Computed values

Crystal & Symmetry & System & Method & Result \\
\hline
Pt$_{2}$Ag$_{2}$Zn & I4/mmm, #139 & - & DFT (PBEsol) & cell volume per atom 15.2 Å^3/atom \\
VRuPdAu & Pmmm, #47 & - & PET-OMat-S (machine-learned potential) & lowest zone-center optical phonon frequency (negative if imaginary) -68.86 cm^-1 \\
LaScN₂ & Cmmm, No. 65 & - & HSEsol+SOC & calculated energy gap 0.17 eV \\
BaPt2As & I-42d & at 1 GPa & DFT-LDA & calculated energy gap 0.00 eV \\